At the rev-vdW-DF2 level, the reaction Hf(NH3)F2* → Hf(NH3)F* + F* on Hf/N-terminated HfN(100) (remark: this method missed its lab check) shows an activation energy from the adsorbed reactant of 1.29 eV. At the rev-vdW-DF2 level, Al(N(CH3)2)2* → Al(N(CH3)2)* + N(CH3)2* on Al-terminated NiAl(100) (remark: this method missed its lab check) shows an activation energy from the adsorbed reactant of 0.84 eV. According to optB88-vdW//rev-vdW-DF2, the reaction RhO(CH2CHCHCH2)* → Rh(CH2CHCHCH2)* + O* on Rh(100) (remark: the same calculation in rev-vdW-DF2 missed its lab check) has an activation energy from the adsorbed reactant of 0.18 eV. According to r²SCAN+rVV10//rev-vdW-DF2, the reaction SiH4* → SiH3* + H* on Co/Si-terminated CoSi(100) precovered with 4.3 PF3 per nm² (1.17 nm² cell) (remark: the same calculation in rev-vdW-DF2 missed its lab check on clean surfaces' barriers; the slab's lower magnetic state isn't used) has an activation energy from the adsorbed reactant of 0.11 eV, a reverse barrier referenced to the products adsorbed separately of 0.38 eV and an E_a,app (from the gas-phase reactant) of -1.10 eV. At the r²SCAN+rVV10//rev-vdW-DF2 level, the reaction cyclo[CH2CH2CH2CH2CH]* → cyclo[CH2CH2CH2CHCH]* + H* on Mo/Si-terminated tetragonal MoSi2(110) (remark: the same calculation in rev-vdW-DF2 missed its lab check; only an estimate, as no saddle converged) shows an activation energy from the adsorbed reactant of 0.57 eV. According to optB88-vdW//rev-vdW-DF2, the reaction CH3CH2I* → CH3CHI* + H* on Ru(0001) precovered with 5.9 CH3 per nm² (1.02 nm² cell) (remark: the same calculation in rev-vdW-DF2 missed its lab check on clean surfaces' barriers; the barrier may be too high, as the path starts above the reactants' lowest state) has an activation energy from the adsorbed reactant of 1.03 eV. According to rev-vdW-DF2, HCOOH* → HCO* + OH* on CH2CHCHCH2-precovered Mo(110) (1.8 CH2CHCHCH2/nm²) (simulation cell of 1.12 nm² in the surface plane) (remark: this method missed its lab check on clean surfaces' barriers; the layer has a lower arrangement that the search missed) has an activation energy from the adsorbed reactant of 0.19 eV, a reverse barrier referenced to the products adsorbed separately of 1.69 eV and an E_TS(covered) − E_TS(clean), both relative to the gas phase of 0.00 eV. According to optB88-vdW//rev-vdW-DF2, the reaction Al(N(CH3)2)3* → Al(N(CH3)2)2* + N(CH3)2* on Al-terminated θ-CuAl2(001) precovered with 1.1 iPr-amd per nm² (1.83 nm² cell, iPr-amd: N,N'-diisopropylacetamidinate) (remark: the same calculation in rev-vdW-DF2 missed its lab check on clean surfaces' barriers; the surface itself rearranges) has an activation energy from the adsorbed reactant of 1.06 eV. At the RPBE//rev-vdW-DF2 level, the elementary step AlH2Cl* → AlH2* + Cl* at the Al/Ru-terminated (110) surface of RuAl shows an activation energy from the adsorbed reactant of 1.24 eV and an E_a,app (from the gas-phase reactant) of -2.04 eV. According to rev-vdW-DF2, the decomposition SiI2N(CH3)2* → N(CH3)2* + SiI2* on Si/Ti-terminated C54-structured TiSi2(131) (axes a < b < c) (remark: this method missed its lab check; an adsorbate has partly split; further bonds break past the saddle) has an activation energy from the adsorbed reactant of 0.66 eV. According to optB88-vdW//rev-vdW-DF2, the reaction AlF2* → AlF* + F* on Al-terminated D023-ZrAl3(110) (remark: the same calculation in rev-vdW-DF2 missed its lab check) has an activation energy from the adsorbed reactant of 0.58 eV. According to optB88-vdW//rev-vdW-DF2, *Si3H8 decomposition to *SiH3SiH2 + *SiH3 over the Si-terminated (111) facet of NiSi2 already covered by 15.6 Ni adatoms per nm² (simulation cell of 1.15 nm² in the surface plane) (remark: the same calculation in rev-vdW-DF2 missed its lab check on clean surfaces' barriers; an adsorbate has partly split; it may split as it lands; the barrier may be far too high, as the path may not begin at the reactant's lowest pose; the saddle is mainly another motion than the bond's breaking) has an activation energy from the adsorbed reactant of 0.77 eV. According to optB88-vdW//rev-vdW-DF2, MoI2_ads → MoI_ads + I_ads on silicon-terminated Mo5Si3(110) (remark: the same calculation in rev-vdW-DF2 missed its lab check; the barrier may be too low, as DFT didn't follow the whole path) has an activation energy from the adsorbed reactant of 1.46 eV. According to r²SCAN+rVV10//rev-vdW-DF2, the reaction Ir(CH2CHCH2)(CO)3* → Ir(CO)3* + CH2CHCH2* on Ir(100) (remark: the same calculation in rev-vdW-DF2 missed its lab check; it probably has a faster way to split) has an activation energy from the adsorbed reactant of 0.38 eV and an E_a,app (from the gas-phase reactant) of -5.40 eV. At the rev-vdW-DF2 level, the SiH2I2* → SiHI2* + H* step on Si-terminated TaSi2(10-12) at a CH3 precoverage of 7.9 nm⁻² (simulation cell of 1.53 nm² in the surface plane) (remark: this method missed its lab check on clean surfaces' barriers; the surface itself rearranges; an adsorbed state may be short-lived; it may split as it lands; the layer has a lower arrangement that the search missed; the saddle is mainly another motion than the bond's breaking) shows an activation energy from the adsorbed reactant of 0.67 eV. According to rev-vdW-DF2, SiF3CH3(ads) → CH3(ads) + SiF3(ads) on mixed-terminated (Co/Si) CoSi2(110) (remark: this method missed its lab check; DFT didn't follow the whole path) has an activation energy from the adsorbed reactant of 0.98 eV and an E_a,app (from the gas-phase reactant) of 0.69 eV. According to optB88-vdW//rev-vdW-DF2, AlH(CH3)_ads → Al(CH3)_ads + H_ads on aluminum-terminated Ni2Al3(10-11) (remark: the same calculation in rev-vdW-DF2 missed its lab check) has an activation energy from the adsorbed reactant of 0.23 eV. According to optB88-vdW//rev-vdW-DF2, the reaction Sc(Me-amd)Cp2* → Sc(CH3NC(CH3)NCH2)Cp2* + H* on Al/Sc-terminated Al3Sc(111) precovered with 2.0 (Cp) per nm² (2.03 nm² cell, Me-amd: N,N'-dimethylacetamidinate) (remark: the same calculation in rev-vdW-DF2 missed its lab check on clean surfaces' barriers) has an activation energy from the adsorbed reactant of 1.14 eV and an E_TS(covered) − E_TS(clean), both relative to the gas phase of -0.07 eV. According to rev-vdW-DF2, the reaction SiH3N(CH3)2* → SiH2N(CH3)2* + H* on Ni/Si-terminated NiSi(111) precovered with 0.6 iPr-dad per nm² (1.54 nm² cell, iPr-dad: 1,4-diisopropyl-1,4-diazabutadiene) (remark: this method missed its lab check on clean surfaces' barriers; an adsorbed state may be short-lived) has an activation energy from the adsorbed reactant of 0.05 eV. At the optB88-vdW//rev-vdW-DF2 level, the reaction AlH3(N(CH3)3)* → AlH2(N(CH3)3)* + H* on Al-terminated γ-TiAl(110) precovered with 8.8 CH3 per nm² (1.37 nm² cell) (remark: the same calculation in rev-vdW-DF2 missed its lab check on clean surfaces' barriers; the surface itself rearranges; the layer rearranges into a lower form than its reference; it may split as it lands; counts from the reactant's rearranged layer; the search may have missed a lower arrangement of the layer; may include a further rebuilding of the surface; the layer is metastable) shows an activation energy from the adsorbed reactant of 0.80 eV. At the optB88-vdW//rev-vdW-DF2 level, the reaction AlH(CH3)2* → AlH(CH3)* + CH3* on Al-terminated Al3Ti(110) precovered with 6.4 I per nm² (1.4 nm² cell) (remark: the same calculation in rev-vdW-DF2 missed its lab check on clean surfaces' barriers; the surface itself rearranges; the layer rearranges into a lower form than its reference; an adsorbed state may be short-lived; the layer has a lower arrangement that the search missed; counts from the reactant's rearranged layer) shows an activation energy from the adsorbed reactant of 0.58 eV.